crystal	case	theory	remark	¹⁷O quadrupole coupling constant (C_Q) [MHz]
a-InGaZnO4 cooled at a rate of 270 × 10¹² K/s	O atom (bonded to 1 In and 2 Ga; to 2 In and 1 Ga without the defect; 2.70 Å from the defect) at interstitial H (charge -1; as a hydroxyl; nearest metals Zn at 2.4 Å, Ga at 2.4 Å, Ga at 2.8 Å, Ga at 3.4 Å and Ga at 3.6 Å)	LAK on r2SCAN geometries	such values missed their lab check; a learned potential made the glass; metals trap two of the electrons, and in HSE06 such forms are almost never as stable as charge +1; includes a lasting rearrangement of the glass	4.95